HSE06//r²SCAN+rVV10 predicts that the reaction HCl(g) → HCl(surface, split or whole) on initially bare a-InGaZnO4 with 7.7 HCl adsorbed per nm² (cell area 1.16 nm²) (remark: not checked against measurements; a rebuilt layer, which a real surface needn't reach; one patch of a glass that a learned potential made) has a mean energy of reaction for raising the coverage from 6.0 per nm² to this value of -0.84 eV. hybrid DFT (HSE06) predicts that Hf on Al's site next to a vacancy of O in rhombohedral LaAlO3 (R-3c) (in its lowest form at each charge) (remark: rough, as the host's stress is far from linear; not checked against measurements) has a ∂(ε(0/-1) − E_VBM)/∂P of 5 meV/GPa and a rate of change with pressure of E_C − E_T for the (0/-1) level of -14 meV/GPa. PBEsol on HSE06 geometries gives the B-B pair (B_Si–B_C) in zincblende SiC (3C polytype, charge +1, spin 1/2, about Cs symmetry, nucleus: Si with 3 C at 1.87 to 1.90 Å and 1 B at 1.93 Å, 1.93 Å from the atom with the most spin) (remark: probably depends on the cell's size) a Voronoi spin population of the atom of 0.004 electrons. optB88-vdW on rev-vdW-DF2 geometries gives an ordered monolayer of the alcohol C12H26O (R-OH → RO* + ½ H2, R = dodecyl) on bare Au(111) (3.92 molecules per nm², 2 per cell) (remark: this kind of calculation missed its lab check; such changes were mostly too negative; noisy by about 0.05 eV; without the herringbone reconstruction) a ΔΦ of -0.73 eV. rev-vdW-DF2//r²SCAN+rVV10 predicts that the reaction H2(g) + Cl* → H* + HCl(g) (exchange with a surface group; the molecule's H atom bonds to the surface group's Cl atom, and the rest of the molecule stays on the surface) at a surface In atom on InN(0001) with co-adsorbed H on surrounding sites (H adatoms at 0.75 per surface atom, one of them on an adjacent In, 1.30 nm² cell) (remark: not checked against measurements) has a binding energy before reaction (negative if bound) of -0.15 eV and an energy change on going from the separated reactants to the separated products of 1.29 eV. hybrid DFT (HSE06) predicts that a V_O defect in the vicinity of the interface between a-Al2O3 and the (11-20) surface of ZnO (3.8 Å into the ZnO from interface 1, total charge 0, reaction: the O vacancy + H2 → 2 H on its cations) (remark: one path at one site in one model; not checked against measurements) has a forward energy barrier of 0.35 eV, a reverse reaction barrier of 1.69 eV and a ΔE_rxn of -1.34 eV. LAK on r²SCAN geometries gives a Ga atom (bonded to 4 O; 3.32 Å from the defect) at two interstitial H from a split H2 (charge 0; as one H on metal and a hydroxyl; the metals nearest to either H are In at 1.7 Å, Ga at 2.5 Å, In at 2.7 Å, In at 2.8 Å and In at 3.0 Å) in non-crystalline In-Ga oxide of metal composition In:Ga = 2:1 (remark: such values missed their lab check; a learned potential made the glass) a C_Q(⁷¹Ga) of 25.2 MHz. rev-vdW-DF2 on r²SCAN+rVV10 geometries predicts that the reaction Si-OH + CH3OH → Si-OCH3 + H2O of one molecule with one Si-OH bond in OH-containing amorphous SiO2 (OH/Si molar ratio 1/6, cell composition Si36O75H6) (at one 1.61 Å bond selected for a low transition-state energy, attacked Si coordinated by 4 O, leaving O by 1 H and 1 Si, Si–O–H angle 120°) (remark: not checked against measurements; the glass is a bond-switching model) has an initial-state energy (molecule next to the bond) referenced to the free gas and the bare glass of -0.46 eV. PBE0-D3(BJ)/SMD//B3LYP-D4 predicts that the aqueous cleavage of the Ti-N bond of TiF3-NH2 (a cluster model of the oxidised surface of a nitride of Ti) by HF (3 further explicit waters, etchant at 1 mol/L, a path on which the metal first binds the new group) (remark: this method missed its lab check; the metal has fewer neighbors than in many solids, so may react far more easily than its film; the metal may hold too few waters; ωB97M-V's barriers on metals are below measured ones) has a Δ‡G at 25 °C (greatest increase from the reactants or any preceding local minimum) of 61.0 kJ/mol and a log10 of the per-bond transition state theory rate in s⁻¹ at 25 °C in 1 M etchant of 2.1. ωB97M-V/SMD//B3LYP-D4 predicts that Si–Si scission by HF(aq) in SiH3-SiH3 (Si cluster model) (with 1 more explicit water and 1 M etchant, direct path bypassing any adduct) (remark: this method missed its lab check; a structure keeps a stray imaginary mode) has a gas-phase electronic contribution to the activation free energy at 25 °C of 243.8 kJ/mol, a solvation contribution to the Gibbs free energy of activation (implicit solvent, 25 °C) of -138.8 kJ/mol, a ZPE contribution to ΔG‡ at 25 °C of 6.4 kJ/mol, a ΔH_therm contribution to ΔG‡(25 °C) of 2.2 kJ/mol and an entropic contribution (−TΔS‡) to the Gibbs free energy of activation at 25 °C of 32.7 kJ/mol. DFT (r2SCAN) gives the vacancy-Mg pair (V_In–Mg_In) in c-In2O3 (lowest-energy configuration for each charge state) (remark: the pair may not be bound; the supercell may bias an open shell's anisotropy; not checked against measurements) a lowest principal value of the force dipole tensor at defect charge q = -3, Fermi level at the top of the valence band (positive when it dilates the crystal) of 1.3 eV, an elastic dipole tensor, middle principal component, q = -3, E_F at VBM, positive if the defect expands the lattice of 2.5 eV and a largest elastic dipole eigenvalue at charge -3, Fermi energy at the valence-band maximum (positive if the lattice expands) of 7.5 eV. DFT (r2SCAN) predicts that an H atom (neighbours Ga at 1.79 Å (which has 4 O), Zn at 2.03 Å (4 O), In at 2.20 Å (5 O); nearest O at 2.51 and 2.55 Å) at an O vacancy holding one H (charge +1; as H on metal; the missing O was bonded to 1 In, 1 Ga and 1 Zn; nearest metals Ga at 1.8 Å, Zn at 2.0 Å, In at 2.2 Å, In at 3.3 Å and In at 3.7 Å) in amorphous mixed oxide of indium, gallium and zinc in the atomic proportions 10:1:1 (remark: such values missed their lab check, which had only other elements; a learned potential made the glass; the structure isn't a minimum in HSE06) has a ²H quadrupole coupling C_Q (eQV_zz/h) of 0.040 MHz and an EFG asymmetry parameter η of 0.56. DFT (r2SCAN) gives the 4H polytype of SiC (P6₃mc) with manganese substituted for 6.25% of its silicon atoms (3.0×10²¹ dopants per cm³) (neutral impurity under periodic boundary conditions, cubic-like (k) site surrounded by 4 C, site-symmetry group 3m, cell held at the undoped r2SCAN lattice, without spin-orbit coupling) (remark: not checked against measurements; another form is close in energy, and other methods may prefer it) a band center of the lowest minority-spin Mn d-derived CB state above the valence-band maximum of 3.00 eV, a bottom of the lowest minority-spin Mn d level in the conduction band, above the valence band edge of 2.40 eV, a top of the lowest spin-minority Mn d-derived band in the CB, measured from the VBM of 3.51 eV, an electron filling of the lowest spin-minority Mn d-derived level in the conduction band of 0.0 % and a Mn-projected weight of the lowest spin-minority Mn d state in the conduction band of 76 %. PBE0-D3(BJ) on r²SCAN+rVV10 geometries predicts that the reaction Si-N + CH3OH → Si-OCH3 + H-N of one molecule with one Si-N bond in a-Si2N2O (one representative bond, length 1.75 Å, reacting Si center with 1 O and 3 N neighbors, departing N with 3 Si at 87° and 134° relative to the bond) (remark: barely checked against measurements; a learned potential made the glass; other bonds change too; probably about 0.2 eV too low, to judge by coupled cluster on molecules; includes the molecule's move from another atom, where it may react more easily; the attacked bond doesn't fully break) has a barrier height from the molecule's lowest-energy configuration adjacent to the bond of 3.47 eV. r²SCAN+rVV10 with HSE06 band edges + a hydrogenic model with r²SCAN's band mass gives Zn replacing Ga in ordered Ga0.5Al0.5Sb (P-4m2) (ordered alloy, at the chemical-potential limit that minimizes the defect formation energy, μ_Zn = 0 eV and μ_Ga = -0.3 eV referenced to the elements) (remark: not checked against measurements) an E_f(q = 0, E_F = E_VBM) of 0.51 eV. DFT (PBEsol) gives P segregated to the coincidence interface between Rh(111) and Ti(0001) (areal solute density 1/1.00 nm⁻², commensurate 16:13 surface cells, θ = 13.9°, ε(Ti) = 1.6%, 1.6%) (remark: the same calculation in r2SCAN missed its lab check; an idealized interface, with no sites tried inside the Ti; the conductor would break within itself first) a solute-induced change in the work of separation per solute atom in the Rice-Wang model, solute on the Ti side after fracture (negative = embrittling) of -0.76 eV.